HSE06 gives Cs2Cd2SPo2 (C2/m) a calculated band gap of 1.7 eV. PBEsol predicts that Ga2BNP2 (Cm) (remark: doubtful: the gap is so narrow that the bands may be inverted) has an electron effective mass of 0.34 electron masses. HSEsol predicts that HfZrSi2O8 (I-4) (+2.4% biaxial (001) strain at constant perpendicular cell length) has a calculated band gap of 5.7 eV. In the lab, unstrained ZrO2 (phase not stated) shows a static permittivity of 25. r2SCAN predicts that ZrO2 (Pbca) (at the lattice parameters of SnO2) has a static dielectric constant of 19. BEEF-vdW predicts that BaLa2Ni (R3m) has a density of states within about 0.2 eV of the Fermi level of 1.506 states/eV per atom and a mean Fermi velocity of 1.617 10⁵ m/s. PBEsol gives Ru2Si (Fm-3m) a volume of 14 Å³ per atom. HSE06+D3 predicts that HSF (P212121) (remark: doubtful: two programs disagree under rVV10) has a calculated smallest direct gap of 3.713 eV. PBEsol predicts that Ag2CdO4 (I41/a) has a formation energy of -0.4 eV per atom. HSE06 predicts that Ba2Ge3Sn (Pmm2) has a density of states within about 0.2 eV of the Fermi level of 0.406 states/eV per atom. HSE06 predicts that Zn2SiO4-III (sheared by +1.5% between the [001] and [010] axes) has a mean distance to the nearest neighbour of 1.725 Å, a shortest distance from O to its first shell of neighbours of 1.627 Å and a longest distance from O to its first shell of neighbours of 1.633 Å. LDA predicts that Na4TlI5 (Immm) has a calculated smallest direct gap of 3.016 eV. PBEsol predicts that BaCaLa2Rh (P4/mmm) has a lowest optical phonon at the zone centre (negative if imaginary) of 33.82 cm⁻¹. r2SCAN predicts that VRuCo2 (P4/mmm) has a density of states within about 0.4 eV of the Fermi level of 0.917 states/eV per atom and a highest zone-centre vibration of the computed cell of 306.5 cm⁻¹. r2SCAN predicts that Ni2AlSi (Fm-3m) has a density of 6.415 g/cm³, a mean distance to the nearest neighbour of 2.438 Å, a lattice constant a of 5.631 Å and a mean distance from the Ni site to its 8 nearest neighbours of 2.438 Å. TM gives ZrRuPdGa (I-4m2) a volume of 16 Å³ per atom. MS0 predicts that In3BP4 (P-4m2) has a formation energy of 0.0 eV per atom.